Q: What does r2SCAN+U give for Ca3Mn2O12Si3 [I41/a]?
A: The incompressibility is 149 GPa.

Task: estimate the r2SCAN meta-GGA result for ScMgCu4Sn2 [P4/mmm].
Answer: incompressibility 101 GPa